Calculated properties

According to DFT-r2SCAN, Be2PH2Cl3 in C2 has an E_form of -1.00 eV atom⁻¹.
At the DFT-r2SCAN level, K2CdCl2F2 in I4/mmm shows an E_form of -2.37 eV atom⁻¹.